Calculated properties

Crystal & Symmetry & System & Functional & Remark & Result \\
\hline
Si-I & - & selenium-oxygen pair (Se(Si)–Oᵢ), charge +1, spin 1/2, about Cs symmetry, nucleus: Si with 1 O at 1.60 Å, 2 Si at 2.32 Å and 1 Se at 2.44 Å, 4.09 Å from the atom with the most spin & HSE06 & probably depends on the cell's size & net spin within the atom's Voronoi cell 0.063 electrons; s-orbital spin population in the atom's PAW sphere 0.002 electrons; atomic p spin population ρp (PAW sphere) 0.017 electrons; d-projected spin magnetization within the atom's PAW sphere 0.002 electrons \\
beta-SiC & - & scandium-on-silicon substitution (Sc(Si)), 3C polytype, charge 0, spin 1/2, about C3v symmetry, nucleus: Si with 4 C at 1.88 Å, 4.53 Å from the atom with the most spin, mean of 3 alike & DD-PBE0 on HSE06 geometries & - & net spin within the atom's Voronoi cell 0.008 electrons \\
ordered Hf₀.₅Zr₀.₅O₂ & Pc & carbon-fluorine pair (C(O)–F(O)), polar orthorhombic phase, Hf and Zr in alternate (001) planes, charge -2, spin 1/2, on the O site with 1 Hf and 2 Zr at a mean 2.11 Å and the O site with 2 Hf and 2 Zr at a mean 2.19 Å, about C1 symmetry, nucleus: Zr with 7 O at 2.08 to 2.22 Å, 3.31 Å from the atom with the most spin & r²SCAN on HSE06 geometries & - & net spin within the atom's Voronoi cell 0.133 electrons \\
diamond-cubic Ge & Fd-3m & Cd on Ge's site, at the measured lattice, charge 0, spin 1, about C3v symmetry, nucleus: Ge with 3 Ge at 2.43 Å and 1 Cd at 2.51 Å, 4.17 Å from the atom with the most spin & DD-PBE0 on HSE06 geometries & probably depends on the cell's size; sensitive to the k-mesh & net spin within the atom's Voronoi cell 0.010 electrons \\
zinc-blende InP & - & sulfur-vacancy pair (S(P)–V(In)), charge 0, spin 1, about Cs symmetry, nucleus: P with 4 In at 2.56 to 2.57 Å, 4.07 Å from the atom with the most spin, mean of 2 alike & r²SCAN on HSE06 geometries & the ground state is unsure & net spin within the atom's Voronoi cell 0.046 electrons \\
wurtzite GaN & P6₃mc & strontium-on-gallium substitution (Sr(Ga)), charge +1, spin 1, about Cs symmetry, nucleus: Sr with 5 N at 2.30 to 3.00 Å, part of the defect, 2.34 Å from the atom with the most spin & HSE06 & - & net spin within the atom's Voronoi cell 0.093 electrons; s-orbital spin population in the atom's PAW sphere 0.020 electrons; atomic p spin population ρp (PAW sphere) 0.037 electrons; d-projected spin magnetization within the atom's PAW sphere 0.084 electrons; f-orbital spin population in the atom's PAW sphere 0.009 electrons \\
zinc-blende GaP & - & zirconium-on-gallium substitution (Zr(Ga)), charge -1, spin 1, about Td symmetry, nucleus: Zr with 4 P at 2.51 to 2.52 Å, part of the defect and with the most spin & HSE06 & - & net spin within the atom's Voronoi cell 1.140 electrons; s-orbital spin population in the atom's PAW sphere 0.063 electrons; atomic p spin population ρp (PAW sphere) -0.004 electrons; d-projected spin magnetization within the atom's PAW sphere 0.653 electrons \\
zinc-blende Si₀.₅Ge₀.₅ & - & gallium-hydrogen pair (Ga(Si)–Hᵢ), an ordered alloy, charge -1, spin 1/2, about Cs symmetry, nucleus: Si with 4 Ge at 2.39 to 2.40 Å, 8.23 Å from the atom with the most spin, mean of 2 alike & r²SCAN on HSE06 geometries & this charge is never the stable one; probably depends on the cell's size & net spin within the atom's Voronoi cell 0.017 electrons \\
monoclinic ZrO₂ & P2₁/c & lanthanum-scandium pair (La(Zr)–Sc(Zr)), charge -1, spin 1/2, about C1 symmetry, nucleus: La with 7 O at 2.25 to 2.48 Å, part of the defect, 2.37 Å from the atom with the most spin & PBEsol on HSE06 geometries & this charge is never the stable one & net spin within the atom's Voronoi cell 0.026 electrons \\
monoclinic HfO₂ & - & titanium-lithium pair (Ti(Hf)–Liᵢ), charge 0, spin 1/2, about C1 symmetry, nucleus: Hf with 7 O at 2.04 to 2.25 Å, 3.37 Å from the atom with the most spin & r²SCAN on HSE06 geometries & - & net spin within the atom's Voronoi cell 0.004 electrons \\
HfSiO4 & I41/amd & La on Hf's site next to P on Si's site, charge +1, spin 1/2, about C2v symmetry, nucleus: La with 8 O at 2.29 to 2.49 Å, part of the defect, 2.43 Å from the atom with the most spin & HSE06 & - & net spin within the atom's Voronoi cell 0.028 electrons; s-orbital spin population in the atom's PAW sphere 0.003 electrons; atomic p spin population ρp (PAW sphere) 0.041 electrons; d-projected spin magnetization within the atom's PAW sphere -0.013 electrons \\
alpha-Al₂O₃ & - & carbon-carbon pair (C(O)–C(O)), charge -1, spin 1/2, about C1 symmetry, nucleus: C with 1 C at 1.59 Å and 4 Al at 1.92 to 2.13 Å, part of the defect, 1.59 Å from the atom with the most spin & r²SCAN on HSE06 geometries & - & net spin within the atom's Voronoi cell 0.171 electrons \\
β-Si₃N₄ & P6₃/m & germanium-phosphorus pair (Ge(Si)–P(Si)), charge 0, spin 1/2, about C1 symmetry, nucleus: P with 4 N at 1.57 to 1.67 Å, part of the defect, 3.07 Å from the atom with the most spin & HSE06 & this charge is never the stable one & net spin within the atom's Voronoi cell 0.050 electrons; s-orbital spin population in the atom's PAW sphere 0.007 electrons; atomic p spin population ρp (PAW sphere) 0.021 electrons; d-projected spin magnetization within the atom's PAW sphere 0.018 electrons \\
hexagonal La2O3 & P-3m1 & Zn on La's site, charge +2, spin 3/2, about C3v symmetry, nucleus: La with 7 O at 2.32 to 2.78 Å, 5.33 Å from the atom with the most spin, mean of 3 alike & r²SCAN on HSE06 geometries & a lower, rearranged state exists; the ground state is unsure & net spin within the atom's Voronoi cell 0.001 electrons \\
bixbyite In2O3 & Ia-3 & Hf on In's site next to interstitial F, charge +1, spin 1/2, on the In site with 6 O at a mean 2.19 Å, about C1 symmetry, nucleus: In with 6 O at 2.11 to 2.34 Å, 2.34 Å from the atom with the most spin & PBEsol on HSE06 geometries & a lower, rearranged state exists & net spin within the atom's Voronoi cell -0.003 electrons \\
wurtzite AlN & P6₃mc & beryllium-vacancy pair (Be(Al)–V(Al)), charge -1, spin 3/2, about Cs symmetry, nucleus: Al with 4 N at 1.87 to 1.89 Å, 5.02 Å from the atom with the most spin & HSE06 & a state with opposed spins is lower; the ground state is unsure & net spin within the atom's Voronoi cell 0.004 electrons; s-orbital spin population in the atom's PAW sphere -0.003 electrons; atomic p spin population ρp (PAW sphere) -0.004 electrons; d-projected spin magnetization within the atom's PAW sphere 0.005 electrons \\
cubic GaAs & - & arsenic-gallium pair (As(Ga)–Ga(As)), charge -1, spin 1/2, about C3v symmetry, nucleus: Ga with 3 Ga at 2.39 Å and 1 As at 2.49 Å, part of the defect, 4.03 Å from the atom with the most spin & PBEsol on HSE06 geometries & this charge is never the stable one & net spin within the atom's Voronoi cell 0.032 electrons \\
rutile SnO₂ & P4₂/mnm & palladium-on-tin substitution (Pd(Sn)), charge +1, spin 1/2, about C2v symmetry, nucleus: Sn with 6 O at 2.06 to 2.07 Å, 3.71 Å from the atom with the most spin, mean of 2 alike & HSE06 & - & net spin within the atom's Voronoi cell 0.000 electrons \\
periclase (MgO) & - & fluorine-scandium pair (F(O)–Sc(Mg)), charge +1, spin 1/2, about C2v symmetry, nucleus: F with 5 Mg at 2.08 to 2.24 Å and 1 Sc at 2.26 Å, part of the defect, 2.26 Å from the atom with the most spin & HSE06 & - & net spin within the atom's Voronoi cell 0.042 electrons; atomic p spin population ρp (PAW sphere) 0.008 electrons \\
wurtzite ZnO & - & palladium-on-zinc substitution (Pd(Zn)), charge 0, spin 1, about Cs symmetry, nucleus: Pd with 4 O at 2.12 to 2.14 Å, part of the defect and with the most spin & r²SCAN on HSE06 geometries & - & net spin within the atom's Voronoi cell 1.323 electrons \\
C & Fd-3m & Re on C's site, charge +1, spin 1, about Td symmetry, nucleus: C with 4 C at 1.51 to 1.56 Å, 2.59 Å from the atom with the most spin, mean of 12 alike & r²SCAN on HSE06 geometries & - & net spin within the atom's Voronoi cell 0.031 electrons \\
alpha-quartz SiO₂ & P3₂21 & gallium-copper pair (Ga(Si)–Cuᵢ), charge +1, spin 1/2, about C1 symmetry, nucleus: Si with 4 O at 1.59 to 1.64 Å, 2.82 Å from the atom with the most spin & DD-PBE0 on HSE06 geometries & - & net spin within the atom's Voronoi cell 0.001 electrons \\
cubic Y2O3 & Ia-3 & Co on Y's site, charge +2, spin 3, on the Y site with 6 O at a mean 2.28 Å, about C1 symmetry, nucleus: Y with 6 O at 2.20 to 2.45 Å, 3.81 Å from the atom with the most spin & r²SCAN on HSE06 geometries & a lower, rearranged state exists & net spin within the atom's Voronoi cell -0.008 electrons \\